Relaxed structures from a DFT study of these cases:
- interstitial O in Nb3Al (Pm-3n)
- O at a vacancy of Nb near Nb on Al's site in Nb3Al (Pm-3n)
- off-center O on Nb's site in Nb3Al (Pm-3n)

They can include metastable forms and reference structures, such as a clean host or a free molecule. Learned potentials proposed many of the starting structures, and made any amorphous part.

A periodic cell (Al54Nb162O), relaxed in r2SCAN:
217
Lattice="15.5589 0 0 0 15.5589 0 0 0 15.5589" pbc="T T T"
Nb 7.781 1.302 0.043
Nb 12.838 1.3 0.03
Al 0.019 5.234 0.006
Al 5.212 5.201 0.004
Al 10.386 5.176 0.003
Nb 2.608 6.49 0.033
Nb 7.776 6.491 0.038
Nb 12.943 6.483 0.043
Nb 2.573 11.689 0.023
Nb 7.764 11.672 0.037
Nb 12.952 11.651 0.022
Al 10.329 15.544 -0.001
Al 5.238 15.557 -0.001
O 0.776 1.128 0.562
Nb 5.199 2.63 1.296
Nb 10.337 2.612 1.298
Nb 5.165 7.824 1.295
Nb 10.339 7.804 1.294
Nb 15.53 7.824 1.309
Nb 15.498 12.937 1.289
Nb 5.142 13.001 1.303
Nb 10.319 12.975 1.293
Nb 15.458 2.794 1.394
Nb 1.217 0.066 2.476
Nb 3.859 0.043 2.605
Nb 6.49 0.004 2.565
Nb 9.063 0.009 2.633
Al 7.794 2.599 2.604
Al 12.944 2.596 2.62
Al 2.65 2.667 2.633
Nb 1.302 5.22 2.578
Nb 3.915 5.232 2.639
Nb 6.499 5.187 2.568
Nb 9.087 5.211 2.634
Nb 11.652 5.183 2.571
Al 2.61 7.809 2.588
Al 7.788 7.789 2.596
Al 12.969 7.787 2.596
Nb 11.655 10.347 2.556
Nb 1.3 10.377 2.556
Nb 3.892 10.417 2.626
Nb 6.48 10.359 2.554
Nb 9.077 10.398 2.629
Nb 14.269 10.394 2.624
Al 12.943 12.945 2.59
Al 2.572 13.017 2.572
Al 7.765 12.971 2.596
Nb 11.662 15.545 2.554
Nb 14.262 5.225 2.66
Nb 14.189 15.534 2.676
Nb 0.037 2.581 3.918
Nb 5.235 2.589 3.893
Nb 10.403 2.571 3.91
Nb 10.412 7.749 3.893
Nb 0.058 7.768 3.886
Nb 5.234 7.765 3.889
Nb 10.394 12.931 3.901
Nb 0.03 12.969 3.869
Nb 5.203 12.952 3.881
Nb 2.601 14.289 5.133
Nb 12.979 14.259 5.15
Al 5.178 0.015 5.166
Al 10.365 0 5.191
Al 15.554 0.009 5.173
Nb 2.567 1.306 5.207
Nb 7.758 1.303 5.224
Nb 12.928 1.306 5.238
Nb 2.62 3.916 5.186
Nb 7.802 3.896 5.165
Nb 12.979 3.907 5.187
Al 0.002 5.205 5.207
Al 5.194 5.201 5.195
Al 10.372 5.192 5.198
Nb 2.584 6.498 5.212
Nb 7.766 6.496 5.225
Nb 12.94 6.493 5.22
Nb 2.612 9.088 5.162
Nb 7.794 9.081 5.157
Nb 12.987 9.081 5.162
Al 5.183 10.387 5.182
Al 10.368 10.368 5.187
Al 15.557 10.39 5.178
Nb 2.571 11.687 5.188
Nb 7.759 11.673 5.22
Nb 12.936 11.66 5.216
Nb 7.789 14.267 5.155
Nb 5.152 2.627 6.482
Nb 10.337 2.625 6.489
Nb 15.518 2.622 6.492
Nb 5.153 7.821 6.485
Nb 10.336 7.81 6.492
Nb 15.519 7.823 6.492
Nb 5.145 13.009 6.468
Nb 10.324 12.99 6.481
Nb 15.505 13.001 6.47
Nb 1.298 10.345 7.73
Nb 6.48 10.342 7.739
Nb 11.666 10.338 7.742
Nb 1.292 15.543 7.722
Nb 6.482 15.537 7.728
Nb 11.669 15.532 7.743
Nb 3.888 0.036 7.788
Nb 9.067 0.028 7.818
Nb 14.245 0.026 7.793
Al 2.593 2.601 7.779
Al 7.779 2.597 7.783
Al 12.964 2.598 7.791
Nb 1.299 5.168 7.757
Nb 3.894 5.221 7.823
Nb 6.489 5.166 7.75
Nb 9.074 5.22 7.826
Nb 11.669 5.164 7.752
Nb 14.262 5.219 7.833
Al 2.598 7.785 7.779
Al 7.782 7.784 7.784
Al 12.967 7.781 7.787
Nb 3.886 10.413 7.808
Nb 9.073 10.405 7.814
Nb 14.262 10.402 7.809
Al 2.587 12.976 7.753
Al 7.771 12.967 7.776
Al 12.959 12.963 7.773
Nb 0.032 2.583 9.071
Nb 5.222 2.572 9.078
Nb 10.407 2.564 9.083
Nb 0.045 7.743 9.072
Nb 10.412 7.747 9.081
Nb 5.228 7.751 9.075
Nb 0.04 12.927 9.055
Nb 5.212 12.937 9.065
Nb 10.406 12.932 9.073
Nb 7.807 3.887 10.346
Nb 2.624 9.069 10.347
Nb 7.803 9.073 10.343
Nb 2.613 14.266 10.326
Nb 7.8 14.259 10.336
Nb 12.987 14.253 10.338
Al 15.555 15.553 10.321
Al 5.184 -0.001 10.358
Nb 2.57 1.297 10.377
Nb 7.756 1.294 10.401
Nb 12.941 1.288 10.397
Nb 2.625 3.889 10.358
Nb 12.992 3.886 10.357
Al 0.003 5.174 10.386
Al 5.192 5.187 10.378
Al 10.376 5.181 10.381
Nb 2.568 6.476 10.393
Nb 7.762 6.482 10.407
Nb 12.943 6.471 10.402
Nb 12.99 9.067 10.354
Al 0.001 10.358 10.362
Al 5.186 10.371 10.362
Al 10.371 10.365 10.37
Nb 2.566 11.656 10.363
Nb 7.753 11.665 10.397
Nb 12.941 11.652 10.389
Al 10.374 15.552 10.371
Nb 5.161 12.989 11.642
Nb 15.508 12.985 11.64
Nb 5.161 2.615 11.657
Nb 10.339 2.611 11.664
Nb 15.531 2.586 11.674
Nb 5.157 7.808 11.668
Nb 10.343 7.8 11.673
Nb 15.522 7.787 11.671
Nb 10.327 12.982 11.655
Nb 1.312 15.491 12.826
Nb 14.26 0.008 12.919
Nb 1.289 5.135 12.945
Nb 11.679 5.144 12.936
Nb 6.498 5.155 12.932
Nb 1.293 10.32 12.914
Nb 6.48 10.336 12.92
Nb 11.666 10.327 12.924
Al 2.606 12.938 12.922
Nb 6.486 15.521 12.916
Nb 11.654 15.522 12.939
Nb 3.894 0.019 13.015
Nb 9.068 0.011 12.984
Al 2.591 2.581 12.965
Al 7.784 2.583 12.968
Al 12.986 2.577 12.97
Nb 3.901 5.204 13.002
Nb 9.082 5.202 13.009
Nb 14.282 5.168 13.02
Al 2.599 7.761 12.963
Al 7.787 7.773 12.967
Al 12.974 7.755 12.972
Nb 3.899 10.38 12.984
Nb 9.076 10.393 12.996
Nb 14.262 10.372 12.987
Al 7.773 12.956 12.96
Al 12.963 12.951 12.96
Nb 0.063 12.879 14.216
Nb 0.054 2.553 14.286
Nb 5.218 2.584 14.262
Nb 10.419 2.553 14.264
Nb 10.419 7.741 14.264
Nb 0.046 7.769 14.262
Nb 5.229 7.757 14.257
Nb 5.205 12.939 14.253
Nb 10.398 12.929 14.253
Al 15.375 15.329 15.403
Nb 2.653 3.929 15.522
Nb 7.804 3.888 15.527
Nb 13.029 3.868 15.539
Nb 2.615 9.08 15.512
Nb 7.8 9.075 15.52
Nb 12.984 9.068 15.528
Nb 2.69 14.202 15.476
Nb 7.789 14.245 15.521
Nb 12.888 14.237 15.531
Nb 2.725 1.333 15.552
Al 0.003 10.357 15.55
Al 5.189 10.379 15.55
Al 10.373 10.366 15.554

A periodic cell (Al54Nb162O), relaxed in r2SCAN:
217
Lattice="15.5589 0 0 0 15.5589 0 0 0 15.5589" pbc="T T T"
Nb 2.552 1.297 0.041
Nb 7.748 1.295 0.025
Al 5.181 5.185 0.007
Al 10.379 5.171 0.005
Nb 2.564 6.486 0.033
Nb 7.752 6.481 0.031
Nb 12.936 6.465 0.022
Al 5.179 10.37 -0.001
Al 15.553 10.36 0.002
Nb 2.56 11.667 0.03
Nb 7.746 11.662 0.032
Nb 0.038 2.624 1.266
Nb 5.208 2.627 1.287
Nb 10.332 2.614 1.282
Nb 5.18 7.816 1.298
Nb 10.371 7.795 1.296
Nb 15.553 7.794 1.296
Nb 0.014 12.985 1.307
Nb 5.189 13 1.292
Nb 10.332 12.97 1.285
Nb 14.139 15.304 2.412
Nb 3.925 0.024 2.593
Nb 9.058 0 2.571
Al 2.695 2.633 2.606
Al 7.783 2.586 2.589
Al 12.874 2.6 2.585
Nb 1.286 5.167 2.579
Nb 3.916 5.242 2.621
Nb 6.482 5.155 2.586
Nb 9.085 5.199 2.606
Nb 11.668 5.165 2.59
Nb 14.293 5.19 2.635
Al 2.591 7.792 2.599
Al 7.781 7.77 2.592
Al 12.967 7.753 2.596
Nb 6.475 10.336 2.599
Nb 11.646 10.313 2.598
Nb 14.26 10.345 2.593
Nb 1.297 10.358 2.599
Nb 3.89 10.402 2.589
Nb 9.062 10.387 2.583
Al 12.892 12.853 2.584
Al 2.598 12.969 2.59
Al 7.757 12.956 2.589
Nb 1.327 15.528 2.555
Nb 6.479 15.539 2.599
Nb 11.633 15.533 2.618
O 15.299 1.297 2.853
Nb 5.236 2.578 3.911
Nb 10.347 2.565 3.893
Nb 10.377 7.726 3.89
Nb 0 7.807 3.892
Nb 5.196 7.75 3.892
Nb 5.18 12.93 3.897
Nb 10.313 12.906 3.895
Nb 15.517 12.962 3.859
Nb 0.181 2.848 4.013
Nb 7.818 3.891 5.144
Nb 7.797 9.063 5.15
Nb 2.606 14.295 5.132
Nb 7.79 14.256 5.147
Nb 12.992 14.281 5.104
Al 5.195 0.004 5.191
Nb 2.611 1.32 5.249
Nb 7.76 1.309 5.229
Nb 2.657 3.913 5.208
Nb 13.048 3.871 5.16
Al 5.209 5.196 5.198
Al 10.391 5.173 5.193
Nb 2.595 6.519 5.228
Nb 7.767 6.489 5.231
Nb 12.927 6.5 5.235
Nb 2.615 9.083 5.166
Nb 13 9.076 5.152
Al 5.18 10.375 5.189
Al 10.362 10.356 5.185
Al 15.556 10.399 5.185
Nb 2.571 11.687 5.216
Nb 7.748 11.666 5.224
Nb 12.917 11.652 5.226
Al 10.343 15.545 5.181
Nb 12.869 1.297 5.283
Al 0.009 5.299 5.26
Al 0.009 15.552 5.278
Nb 5.18 2.626 6.495
Nb 10.393 2.611 6.484
Nb 15.534 2.62 6.519
Nb 5.181 7.822 6.492
Nb 10.368 7.804 6.489
Nb 15.554 7.839 6.506
Nb 0.003 12.987 6.484
Nb 5.18 13.004 6.479
Nb 10.369 12.989 6.472
Nb 3.892 0.042 7.769
Nb 9.067 0.033 7.77
Nb 14.259 0.028 7.805
Al 2.602 2.611 7.809
Al 7.794 2.599 7.779
Al 12.971 2.607 7.809
Nb 1.308 5.182 7.82
Nb 3.899 5.246 7.806
Nb 6.494 5.155 7.787
Nb 9.084 5.231 7.793
Nb 11.68 5.163 7.783
Nb 14.257 5.246 7.839
Al 2.598 7.8 7.792
Al 7.782 7.783 7.784
Al 12.967 7.797 7.79
Nb 6.482 10.339 7.785
Nb 11.663 10.348 7.784
Nb 1.297 10.357 7.782
Nb 3.888 10.427 7.779
Nb 9.071 10.412 7.774
Nb 14.262 10.426 7.775
Al 2.588 12.981 7.773
Al 7.772 12.968 7.775
Al 12.959 12.979 7.761
Nb 1.311 15.538 7.82
Nb 6.49 15.535 7.787
Nb 11.668 15.541 7.759
Nb 0.022 2.593 9.094
Nb 5.216 2.571 9.091
Nb 10.382 2.561 9.085
Nb 5.198 7.747 9.087
Nb 10.378 7.74 9.081
Nb 0.01 7.765 9.09
Nb 5.178 12.933 9.075
Nb 10.359 12.921 9.068
Nb 15.546 12.953 9.067
Nb 7.819 3.893 10.343
Nb 7.81 9.076 10.342
Nb 2.631 14.265 10.349
Nb 7.809 14.259 10.333
Nb 13.008 14.261 10.334
Al 0.004 0.007 10.369
Al 5.188 0.004 10.37
Nb 2.568 1.298 10.404
Nb 7.75 1.297 10.402
Nb 12.923 1.284 10.392
Nb 2.636 3.907 10.362
Nb 13.005 3.896 10.362
Al 0.004 5.196 10.395
Al 5.194 5.193 10.385
Al 10.377 5.184 10.38
Nb 2.561 6.49 10.406
Nb 7.754 6.483 10.405
Nb 12.928 6.486 10.404
Nb 2.632 9.091 10.356
Nb 13.002 9.089 10.355
Al 0.001 10.382 10.372
Al 5.188 10.379 10.373
Al 10.368 10.369 10.37
Nb 2.562 11.671 10.4
Nb 7.747 11.67 10.398
Nb 12.921 11.663 10.385
Al 10.373 15.553 10.359
Nb 5.177 2.629 11.668
Nb 10.365 2.617 11.662
Nb 15.553 2.613 11.673
Nb 5.181 7.824 11.673
Nb 10.367 7.813 11.67
Nb 15.553 7.816 11.677
Nb 0.008 12.997 11.67
Nb 5.184 13.005 11.668
Nb 10.365 12.997 11.658
Nb 9.061 0.022 12.936
Nb 14.241 0.015 12.916
Al 12.954 12.956 12.943
Nb 1.306 15.525 12.944
Nb 3.889 0.031 12.951
Al 2.598 2.592 12.972
Al 7.782 2.59 12.964
Al 12.961 2.589 12.957
Nb 6.484 5.147 12.968
Nb 11.674 5.148 12.972
Nb 1.302 5.152 12.963
Nb 3.887 5.225 12.979
Nb 9.078 5.219 12.974
Nb 14.255 5.222 12.972
Al 2.594 7.782 12.973
Al 7.779 7.773 12.964
Al 12.963 7.777 12.972
Nb 1.296 10.336 12.972
Nb 6.48 10.328 12.971
Nb 11.66 10.33 12.971
Nb 3.888 10.416 12.96
Nb 9.065 10.405 12.954
Nb 14.26 10.402 12.956
Al 2.586 12.967 12.971
Al 7.767 12.959 12.958
Nb 6.484 15.523 12.975
Nb 11.657 15.526 12.972
Nb 0 2.569 14.227
Nb 15.531 12.91 14.236
Nb 5.201 2.562 14.263
Nb 10.383 2.551 14.26
Nb 0.004 7.75 14.262
Nb 5.192 7.736 14.264
Nb 10.373 7.725 14.264
Nb 5.173 12.927 14.265
Nb 10.347 12.906 14.253
Nb 12.904 1.273 15.541
Nb 2.61 3.883 15.535
Nb 7.803 3.887 15.521
Nb 13.02 3.857 15.546
Nb 2.615 9.076 15.537
Nb 7.797 9.061 15.52
Nb 12.986 9.069 15.537
Nb 7.79 14.245 15.516
Nb 12.944 14.239 15.495
Nb 2.617 14.269 15.542
Al 15.546 15.519 15.457
Al 5.18 0.001 15.554
Al 0.003 5.184 15.554
Al 10.36 10.352 15.555
Nb 12.924 11.633 15.557
Al 10.343 15.541 15.55

A periodic cell (Al53Nb162O), relaxed in r2SCAN:
216
Lattice="15.5589 0 0 0 15.5589 0 0 0 15.5589" pbc="T T T"
Al 10.401 0.008 0.011
Nb 7.783 1.303 0
Nb 12.956 1.349 0.037
Nb 7.813 3.886 0.036
Nb 12.982 3.893 0.019
Al 5.195 5.173 0
Al 10.374 5.193 0.008
Nb 2.631 9.08 0.011
Nb 7.825 9.075 0.021
Nb 12.979 9.061 0.011
Al 5.208 10.373 0.002
Al 10.394 10.386 0
Nb 7.83 14.275 0.026
Nb 13.092 14.343 0.004
Al 5.266 15.556 0.011
Nb 0.471 0.022 0.699
Nb 5.179 2.547 1.325
Nb 10.384 2.57 1.306
Nb 15.506 2.741 1.296
Nb 5.176 7.752 1.295
Nb 10.349 7.768 1.301
Nb 15.541 7.775 1.326
Nb 5.183 12.961 1.316
Nb 10.383 12.967 1.288
Nb 0.001 12.752 1.377
Nb 3.74 0.009 2.583
Nb 9.092 0.017 2.595
Al 2.6 2.64 2.553
Al 7.79 2.585 2.604
Al 12.962 2.601 2.621
Nb 1.313 5.212 2.557
Nb 3.908 5.232 2.635
Nb 6.487 5.155 2.563
Nb 9.088 5.206 2.637
Nb 11.665 5.185 2.575
Nb 14.274 5.191 2.631
Al 2.612 7.779 2.595
Al 7.787 7.784 2.597
Al 12.973 7.782 2.6
Nb 1.317 10.324 2.573
Nb 3.923 10.342 2.627
Nb 6.493 10.375 2.568
Nb 9.095 10.4 2.619
Nb 11.676 10.36 2.566
Nb 14.264 10.399 2.63
Al 2.624 12.909 2.581
Al 7.795 12.981 2.592
Al 12.967 12.973 2.581
Nb 6.445 15.549 2.599
Nb 11.72 15.557 2.561
Nb 14.329 0.005 2.717
Nb 0.045 2.56 3.867
Nb 5.18 2.578 3.866
Nb 10.389 2.626 3.902
Nb 0.046 7.787 3.896
Nb 5.229 7.8 3.9
Nb 10.405 7.802 3.899
Nb 0.039 13.025 3.882
Nb 5.192 13.014 3.867
Nb 10.397 12.988 3.887
Al 10.369 0.005 5.174
Nb 2.555 1.269 5.198
Nb 7.742 1.285 5.166
Nb 12.943 1.286 5.189
Nb 2.631 3.859 5.19
Nb 7.811 3.886 5.209
Nb 13.006 3.891 5.204
Al 0.013 5.168 5.175
Al 5.193 5.171 5.187
Al 10.38 5.19 5.197
Nb 2.579 6.467 5.168
Nb 7.756 6.477 5.169
Nb 12.948 6.483 5.182
Nb 2.631 9.086 5.202
Nb 7.815 9.084 5.214
Nb 12.991 9.074 5.206
Al 0.011 10.375 5.18
Al 5.197 10.382 5.189
Al 10.382 10.38 5.186
Nb 2.586 11.689 5.177
Nb 7.757 11.678 5.158
Nb 12.964 11.67 5.171
Nb 7.801 14.271 5.201
Nb 12.98 14.278 5.193
Al 5.173 15.557 5.162
Al 15.526 0 5.31
Nb 2.621 14.27 5.256
Nb 5.15 2.557 6.471
Nb 10.352 2.572 6.485
Nb 15.516 2.594 6.48
Nb 5.157 7.755 6.478
Nb 10.347 7.764 6.485
Nb 15.536 7.752 6.484
Nb 15.52 12.933 6.476
Nb 5.147 12.957 6.476
Nb 10.348 12.951 6.478
Nb 1.298 5.143 7.741
Nb 1.3 10.35 7.745
Nb 3.886 0.023 7.754
Nb 9.057 0.028 7.78
Nb 14.233 0.022 7.828
Al 2.583 2.579 7.782
Al 7.766 2.593 7.78
Al 12.959 2.597 7.786
Nb 3.886 5.194 7.796
Nb 6.476 5.162 7.753
Nb 9.067 5.208 7.804
Nb 11.669 5.166 7.758
Nb 14.27 5.207 7.796
Al 2.598 7.775 7.773
Al 7.782 7.779 7.779
Al 12.97 7.775 7.781
Nb 6.479 10.335 7.755
Nb 11.67 10.332 7.752
Nb 3.889 10.411 7.797
Nb 9.07 10.412 7.8
Nb 14.261 10.397 7.788
Al 2.583 12.971 7.795
Al 7.765 12.967 7.773
Al 12.955 12.954 7.771
Nb 1.271 15.534 7.827
Nb 6.475 15.53 7.778
Nb 11.67 15.524 7.754
Nb 0.013 2.6 9.081
Nb 5.19 2.613 9.086
Nb 10.381 2.623 9.075
Nb 0.038 7.799 9.068
Nb 5.216 7.798 9.07
Nb 10.401 7.803 9.076
Nb 0.005 12.981 9.08
Nb 5.194 12.988 9.092
Nb 10.371 12.985 9.069
Nb 7.735 11.669 10.348
Al 5.169 -0.001 10.364
Al 10.359 0.003 10.371
Nb 2.544 1.282 10.378
Nb 7.737 1.297 10.355
Nb 12.914 1.308 10.372
Nb 2.614 3.883 10.381
Nb 7.8 3.892 10.391
Nb 12.986 3.905 10.385
Al 5.178 5.186 10.367
Al 10.361 5.191 10.37
Al 15.557 5.179 10.372
Nb 2.559 6.481 10.351
Nb 7.739 6.486 10.351
Nb 12.931 6.473 10.36
Nb 2.612 9.073 10.381
Nb 7.803 9.076 10.391
Nb 12.987 9.077 10.377
Al 5.174 10.368 10.371
Al 10.363 10.374 10.371
Al 15.552 10.374 10.361
Nb 2.555 11.674 10.362
Nb 12.927 11.667 10.361
Nb 2.595 14.275 10.406
Nb 7.799 14.263 10.391
Nb 12.983 14.257 10.367
Al 15.557 15.551 10.37
Nb 15.527 2.548 11.703
Nb 5.184 2.571 11.656
Nb 10.341 2.584 11.665
Nb 5.155 7.755 11.667
Nb 10.341 7.761 11.665
Nb 15.524 7.77 11.663
Nb 5.161 12.941 11.657
Nb 10.344 12.944 11.668
Nb 15.53 12.937 11.673
Nb 14.195 0.04 12.814
Al 2.599 2.594 12.93
Nb 1.291 5.165 12.942
Nb 6.48 5.171 12.93
Nb 11.655 5.168 12.931
Nb 6.481 10.345 12.93
Nb 1.279 10.367 12.932
Nb 11.675 10.351 12.928
Al 12.94 12.943 12.941
Nb 6.497 15.547 12.933
Nb 3.892 0.01 12.983
Nb 9.066 0.017 12.984
Al 7.777 2.596 12.974
Al 12.96 2.604 12.979
Nb 3.903 5.211 12.991
Nb 9.075 5.207 13.005
Nb 14.259 5.211 12.996
Al 2.593 7.784 12.959
Al 7.783 7.782 12.965
Al 12.963 7.778 12.961
Nb 3.899 10.391 12.996
Nb 9.077 10.404 13.006
Nb 14.266 10.381 12.991
Al 2.567 12.966 12.953
Al 7.774 12.966 12.967
Nb 11.655 15.557 12.984
Nb 1.273 15.555 13.059
Nb 0.03 7.795 14.249
Nb 5.187 2.597 14.276
Nb 10.387 2.622 14.273
Nb 0.05 2.719 14.299
Nb 5.222 7.796 14.259
Nb 10.405 7.807 14.261
Nb 0.014 12.98 14.346
Nb 5.193 12.982 14.27
Nb 10.39 13.002 14.277
O 15.008 14.994 14.6
Nb 2.753 1.34 15.46
Nb 2.575 3.928 15.543
Nb 2.606 6.492 15.541
Nb 7.761 6.488 15.54
Al 15.556 10.317 15.548
Nb 2.559 11.638 15.539
Nb 7.787 11.674 15.545
Nb 12.982 11.696 15.549
Nb 2.807 14.197 15.512
Al 15.553 5.264 15.552
Nb 12.938 6.514 15.555

A periodic cell (Al53Nb162O), relaxed in r2SCAN:
216
Lattice="15.5589 0 0 0 15.5589 0 0 0 15.5589" pbc="T T T"
Al 5.223 0.007 0.005
Nb 7.777 1.299 0.038
Nb 12.844 1.282 0.027
Al 0.018 5.217 0
Al 5.21 5.202 0.002
Al 10.393 5.172 0.002
Nb 2.6 6.493 0.028
Nb 7.78 6.487 0.035
Nb 12.959 6.483 0.039
Nb 2.559 11.694 0.018
Nb 7.766 11.672 0.034
Nb 12.965 11.679 0.011
O 0.721 1.041 0.47
Nb 5.192 2.628 1.299
Nb 10.36 2.596 1.29
Nb 15.493 2.735 1.346
Nb 5.161 7.826 1.297
Nb 10.345 7.804 1.294
Nb 15.531 7.811 1.308
Nb 15.471 12.916 1.279
Nb 5.118 13.015 1.302
Nb 10.318 12.978 1.293
Nb 1.121 0.072 2.349
Nb 1.292 10.383 2.547
Nb 11.665 15.554 2.549
Nb 3.831 0.036 2.601
Nb 6.481 0.014 2.563
Nb 9.063 0.003 2.638
Al 7.803 2.6 2.6
Al 12.967 2.598 2.619
Al 2.645 2.656 2.615
Nb 1.306 5.212 2.565
Nb 3.904 5.23 2.634
Nb 6.501 5.183 2.564
Nb 9.095 5.209 2.631
Nb 11.664 5.175 2.568
Nb 14.27 5.204 2.649
Al 2.606 7.807 2.59
Al 7.788 7.788 2.594
Al 12.972 7.784 2.598
Nb 3.884 10.415 2.626
Nb 6.474 10.364 2.554
Nb 9.074 10.398 2.626
Nb 11.655 10.354 2.556
Nb 14.265 10.409 2.617
Al 12.923 12.948 2.594
Al 2.554 13.018 2.572
Al 7.757 12.974 2.593
Nb 14.198 15.52 2.744
Nb 0.057 2.552 3.901
Nb 5.232 2.582 3.878
Nb 10.417 2.569 3.908
Nb 0.055 7.764 3.887
Nb 5.232 7.767 3.888
Nb 10.414 7.75 3.892
Nb 10.385 12.938 3.898
Nb 0.006 12.963 3.855
Nb 5.192 12.959 3.875
Nb 2.59 14.28 5.141
Al 5.172 0.014 5.159
Al 10.365 -0.001 5.195
Nb 2.564 1.3 5.196
Nb 7.764 1.302 5.216
Nb 12.945 1.297 5.23
Nb 2.615 3.896 5.18
Nb 7.798 3.892 5.165
Nb 12.974 3.897 5.188
Al 0.003 5.188 5.197
Al 5.192 5.195 5.19
Al 10.374 5.188 5.195
Nb 2.583 6.492 5.205
Nb 7.772 6.489 5.217
Nb 12.953 6.485 5.214
Nb 2.603 9.088 5.167
Nb 7.781 9.08 5.158
Nb 12.972 9.077 5.167
Al 5.177 10.389 5.182
Al 10.361 10.368 5.185
Al 15.552 10.382 5.175
Nb 2.567 11.691 5.178
Nb 7.759 11.674 5.213
Nb 12.941 11.656 5.209
Nb 7.777 14.266 5.157
Nb 12.961 14.252 5.172
Al 15.553 15.553 5.187
Nb 5.149 2.619 6.48
Nb 10.334 2.621 6.491
Nb 15.514 2.612 6.497
Nb 5.148 7.816 6.479
Nb 10.333 7.805 6.489
Nb 15.518 7.808 6.488
Nb 5.132 13.011 6.466
Nb 10.315 12.983 6.485
Nb 15.496 12.982 6.485
Nb 1.301 5.164 7.749
Nb 6.484 5.166 7.747
Nb 11.667 5.165 7.749
Nb 1.296 10.35 7.727
Nb 6.475 10.343 7.736
Nb 11.659 10.339 7.738
Nb 1.287 15.545 7.72
Nb 6.475 15.545 7.724
Nb 3.887 0.019 7.787
Nb 9.065 0.014 7.829
Nb 14.243 0.004 7.811
Al 2.597 2.593 7.778
Al 7.778 2.593 7.783
Al 12.963 2.589 7.792
Nb 3.895 5.208 7.822
Nb 9.076 5.209 7.825
Nb 14.262 5.202 7.83
Al 2.596 7.78 7.775
Al 7.78 7.779 7.781
Al 12.966 7.774 7.786
Nb 3.886 10.401 7.81
Nb 9.069 10.397 7.816
Nb 14.258 10.393 7.813
Al 2.583 12.969 7.757
Al 7.764 12.965 7.777
Al 12.949 12.956 7.782
Nb 11.662 15.535 7.75
Nb 0.038 2.582 9.066
Nb 5.225 2.572 9.082
Nb 10.41 2.561 9.085
Nb 0.045 7.743 9.07
Nb 10.411 7.749 9.08
Nb 5.229 7.752 9.073
Nb 0.035 12.924 9.051
Nb 5.211 12.937 9.07
Nb 10.4 12.94 9.079
Nb 7.799 3.886 10.348
Nb 2.615 9.068 10.345
Nb 7.793 9.071 10.343
Nb 2.598 14.264 10.338
Nb 7.792 14.26 10.344
Al 15.545 15.548 10.325
Al 5.179 0 10.358
Nb 2.561 1.291 10.386
Nb 7.765 1.292 10.406
Nb 12.954 1.288 10.411
Nb 2.62 3.888 10.362
Nb 12.983 3.878 10.355
Al 0.004 5.17 10.384
Al 5.192 5.187 10.378
Al 10.377 5.181 10.38
Nb 2.573 6.476 10.39
Nb 7.769 6.481 10.408
Nb 12.953 6.472 10.403
Nb 12.979 9.067 10.355
Al 0 10.356 10.366
Al 5.185 10.369 10.364
Al 10.368 10.365 10.37
Nb 2.574 11.655 10.373
Nb 7.757 11.666 10.398
Nb 12.949 11.653 10.392
Nb 12.979 14.25 10.362
Al 10.376 15.55 10.384
Nb 5.146 12.99 11.644
Nb 5.157 2.616 11.661
Nb 10.349 2.61 11.671
Nb 15.532 2.579 11.672
Nb 5.153 7.806 11.67
Nb 10.342 7.799 11.675
Nb 15.518 7.783 11.668
Nb 10.326 12.975 11.669
Nb 15.508 12.98 11.662
Nb 1.31 15.509 12.787
Nb 1.288 5.137 12.944
Nb 11.686 5.143 12.933
Nb 6.497 5.157 12.933
Nb 1.289 10.341 12.919
Nb 6.478 10.342 12.922
Nb 11.669 10.336 12.923
Al 2.594 12.938 12.93
Nb 6.479 15.532 12.921
Nb 11.686 15.535 12.948
Nb 3.879 0.017 13.019
Nb 9.055 0.004 12.986
Al 2.59 2.591 12.971
Al 7.786 2.585 12.97
Al 13.002 2.572 12.972
Nb 3.896 5.207 13.001
Nb 9.087 5.203 13.01
Nb 14.278 5.164 13.016
Al 2.593 7.767 12.961
Al 7.786 7.774 12.967
Al 12.973 7.758 12.971
Nb 3.894 10.379 12.986
Nb 9.072 10.392 13.001
Nb 14.266 10.381 12.998
Al 12.957 12.945 12.959
Al 7.766 12.958 12.963
Nb 14.292 15.535 12.967
Nb 0.042 12.897 14.244
Nb 0.057 2.505 14.303
Nb 10.438 2.543 14.263
Nb 5.208 2.583 14.267
Nb 10.424 7.748 14.264
Nb 0.041 7.763 14.262
Nb 5.227 7.764 14.257
Nb 5.192 12.947 14.257
Nb 10.412 12.942 14.254
Nb 13.034 3.844 15.541
Nb 2.647 3.928 15.527
Nb 7.805 3.888 15.53
Nb 2.619 9.074 15.52
Nb 7.795 9.078 15.524
Nb 12.969 9.055 15.533
Al 15.556 10.35 15.548
Nb 2.695 14.199 15.475
Nb 7.784 14.255 15.524
Nb 12.921 14.26 15.519
Nb 2.661 1.314 15.553
Al 5.185 10.387 15.552
Al 10.374 10.373 15.555
Al 10.336 15.54 15.556
